Computed values

ωB97X-D3(BJ) predicts that gaseous GaMe(OAc) (name: (acetato)(methyl)gallium) has a net Hirshfeld charge on the Ga atom of 0.38 e, a Hirshfeld charge on the CH₃ ligand of -0.13 e, a Hirshfeld charge on the acetato ligand of -0.25 e, a Hirshfeld Nα − Nβ for the Ga atom of 0.73, a Hirshfeld spin population on the methyl ligand of 0.17 and a Hirshfeld spin population on the acetato ligand of 0.10. ωB97X-D3(BJ) gives gaseous Ga(SiH3)2⁻ (singlet, anion of: bis(silyl)gallium) a net Hirshfeld charge on the Ga atom of -0.22 e and a Hirshfeld charge on each silyl ligand of -0.39 e. ωB97X-D3(BJ) predicts that gaseous GaH(NMe3)⁺ (doublet, cation of: hydrido(trimethylamine)gallium) has a net Hirshfeld charge on the Ga atom of 0.54 e, a Hirshfeld charge of the lone H atom attached to the central Ga atom of -0.06 e, a Hirshfeld charge on the trimethylamine ligand of 0.52 e, a Hirshfeld Nα − Nβ for the Ga atom of 0.72, a Hirshfeld spin on the terminal H bound directly to the central Ga of 0.17 and a Hirshfeld spin population on the trimethylamine ligand of 0.11. ωB97X-D3(BJ) gives gaseous GaMe2(NMe2)⁺ (doublet, cation of: (dimethylamido)dimethylgallium) a net Hirshfeld charge on the Ga atom of 0.65 e, a Hirshfeld group charge of each methyl ligand of -0.04 e, a partial charge of the N(CH₃)₂ ligand by Hirshfeld partitioning of 0.44 e, a Hirshfeld Nα − Nβ for the Ga atom of 0.04, a Hirshfeld spin population of each methyl group bound to the central atom of 0 and a Hirshfeld spin population of the NMe2 group of 0.96. ωB97X-D3(BJ) predicts that gaseous GaMe(OtBu)⁺ (singlet, cation of: (tert-butoxo)(methyl)gallium) has a net Hirshfeld charge on the Ga atom of 0.84 e, a Hirshfeld charge on the CH₃ ligand of 0.10 e and a Hirshfeld charge on the tert-butoxide ligand of 0.06 e. ωB97X-D3(BJ) predicts that gaseous GaCl(OH) (name: chloro(hydroxo)gallium) has a net Hirshfeld charge on the Ga atom of 0.44 e, a net Hirshfeld charge on the Cl atom of -0.22 e, a total Hirshfeld charge on the hydroxido ligand of -0.22 e, a Hirshfeld Nα − Nβ for the Ga atom of 0.71, a Hirshfeld Nα − Nβ for the Cl atom of 0.14 and an integrated spin density on the OH ligand (Hirshfeld partitioning) of 0.15. ωB97X-D3(BJ) gives gaseous GaH3(OMe2) (name: (dimethyl ether)trihydridogallium) a net Hirshfeld charge on the Ga atom of 0.23 e, a Hirshfeld charge per terminal H on the central Ga atom of -0.15 e and a Hirshfeld charge on the dimethyl ether ligand of 0.24 e. ωB97X-D3(BJ) gives gaseous GaMe3(C2H4)⁺ (doublet, cation of: (ethylene)trimethylgallium) a net Hirshfeld charge on the Ga atom of 0.54 e, a minimum Hirshfeld partial charge on any one CH3 ligand of -0.04 e, a max. Hirshfeld charge on one Me ligand of 0.23 e, a Hirshfeld partial charge on the coordinated ethylene of 0.31 e, a Hirshfeld Nα − Nβ for the Ga atom of 0.14 and a minimum stockholder (Hirshfeld) spin population summed over the atoms of one methyl ligand of 0.05. ωB97X-D3(BJ) predicts that gaseous Ga(NH2)2 (name: diamidogallium) has a net Hirshfeld charge on the Ga atom of 0.37 e, a Hirshfeld partial charge of each amido group of -0.18 e, a Hirshfeld Nα − Nβ for the Ga atom of 0.76 and a ρ_spin(Hirshfeld) per NH₂ ligand of 0.12. ωB97X-D3(BJ) predicts that gaseous GaMe(SiMe3)⁻ (singlet, anion of: methyl(trimethylsilyl)gallium) has a net Hirshfeld charge on the Ga atom of -0.24 e, a Hirshfeld charge on the CH₃ ligand of -0.35 e and a Hirshfeld charge on the trimethylsilyl ligand of -0.41 e. ωB97X-D3(BJ) predicts that gaseous GaO2 (name: gallium dioxide) has a net Hirshfeld charge on the Ga atom of 0.70 e, a minimum Hirshfeld charge on a single O atom of -0.48 e, a maximum Hirshfeld partial charge among the O atoms of -0.22 e, a Hirshfeld Nα − Nβ for the Ga atom of 0.01, a lowest spin population on an individual oxygen atom from Hirshfeld analysis of 0.08 and a most positive spin population of an individual oxygen atom from Hirshfeld analysis of 0.91. ωB97X-D3(BJ) predicts that gaseous GaMe2F (name: fluorodimethylgallium) has a net Hirshfeld charge on the Ga atom of 0.59 e, a Hirshfeld group charge of each methyl ligand of -0.13 e and a net Hirshfeld charge on the F atom of -0.34 e. ωB97X-D3(BJ) gives gaseous Ga(SMe)3⁻ (doublet, anion of: tris(methanethiolato)gallium) a net Hirshfeld charge on the Ga atom of 0.08 e, a Hirshfeld charge on each methanethiolato ligand of -0.36 e, a Hirshfeld Nα − Nβ for the Ga atom of 0.65 and a Hirshfeld spin population on each methanethiolato ligand of 0.12. ωB97X-D3(BJ) gives gaseous GaF2Br⁻ (doublet, anion of: bromodifluorogallium) a net Hirshfeld charge on the Ga atom of 0.20 e, a Hirshfeld atomic charge of each F of -0.40 e, a net Hirshfeld charge on the Br atom of -0.40 e, a Hirshfeld Nα − Nβ for the Ga atom of 0.73, a Hirshfeld spin on each F of 0.07 and a Hirshfeld Nα − Nβ for the Br atom of 0.14. ωB97X-D3(BJ) predicts that gaseous Ga(OSiH3)⁻ (doublet, anion of: (siloxo)gallium) (remark: more diffuse functions might bind the anion more; the ion is at best metastable) has a net Hirshfeld charge on the Ga atom of -0.40 e, a Hirshfeld charge on the siloxo ligand of -0.59 e, a Hirshfeld Nα − Nβ for the Ga atom of 0.88 and a Hirshfeld spin population on the siloxo ligand of 0.12. ωB97X-D3(BJ) gives gaseous Ga(hfac)⁺ (doublet, cation of: (hexafluoroacetylacetonato)gallium) a net Hirshfeld charge on the Ga atom of 0.84 e, a Hirshfeld charge on the hexafluoroacetylacetonato ligand of 0.16 e, a Hirshfeld Nα − Nβ for the Ga atom of 0.84 and a Hirshfeld spin population on the hexafluoroacetylacetonato ligand of 0.16.